Calculated properties

According to harmonic transition-state theory on rev-vdW-DF2, the reaction Ru(dmbd)* → Ru* + dmbd* on Ru(10-11) (dmbd: 2,3-dimethylbutadiene) (remark: this method missed its lab check on barriers; an earlier saddle may be higher) has a log10 k_fwd (s⁻¹) at 200 °C of 8.0, a log10 k_fwd (s⁻¹) at 300 °C of 8.8, a log10 k_fwd (s⁻¹) at 400 °C of 9.3 and a lg(k_rev/s⁻¹) at 300 °C, site-normalised, unit coverages of 7.1.

At the harmonic transition-state theory on r2SCAN+rVV10//rev-vdW-DF2 level, the reaction Mo(CH2CHCH2)Cp(CO)2* + O* → Mo(CH2CHCH2)Cp(CO)* + CO2* on Mo(321) (remark: the same calculation in rev-vdW-DF2 missed its lab check on barriers; the barrier may be far too high, as the path may not begin at the reactant's lowest pose; only an estimate, as no saddle converged) shows a 200 °C forward rate constant per site at unit coverages, log10(k/s⁻¹) of -28.8, a 300 °C forward rate constant per site at unit coverages, log10(k/s⁻¹) of -21.3, a 400 °C forward rate constant per site at unit coverages, log10(k/s⁻¹) of -16.0 and a lg(k_rev/s⁻¹) at 300 °C, site-normalised, unit coverages of -18.7.